{"formula": "cubic molybdenum", "sg": "No. 229", "case": "Hf_Mo at the 71° mixed 1/2⟨111⟩ dislocation, Burgers vector 1/2⟨111⟩, line along ⟨111⟩, glide plane (110), one defect per 8.1 Å of line", "xc": "DFT (PBEsol)", "distance between Hf and its closest neighboring atom in the bulk [angstrom]": 2.76, "Löwdin charge of Hf in the bulk [e]": -0.17}